Computed values

SnGeSe2, sheet; revTPSS (remark: doubtful: it includes the strain energy of another functional's geometry); mixing energy relative to isostructural GeSe and SnSe sheets: 7.419 meV per atom